At the r²SCAN level, trivanadium silicide on silicon(110), with B segregation shows an interface energy per unit area of 0.72 J/m².